cubic ordered Mg₀.₂₅Zn₀.₇₅Se [P-43m], Sb_Mg center, alloy with an ordered atomic arrangement; r²SCAN; net atomic charge of Sb from Bader analysis, defect charge state +3: 1.21 e; net atomic charge of Sb from Bader analysis, defect charge state +2: 1.07 e; net atomic charge of Sb from Bader analysis, defect charge state +1: 1.01 e; net atomic charge of Sb from Bader analysis, defect charge state 0: 0.70 e; net atomic charge of Sb from Bader analysis, defect charge state -1: 0.50 e
H-covered AlN(0001)-2×2 with N adatoms, neutral Sb atom on N's site, computational cell spanning 1.00 nm^2; r2SCAN+rVV10 (remark: includes a rearrangement of the surface; charges from the smooth valence density); Bader charge of the Sb atom (in an adatom's place): -0.99 e; Bader charge of the Sb atom (in the second atomic layer): -1.80 e; Bader charge of the Sb atom (in the fourth atomic layer): -2.07 e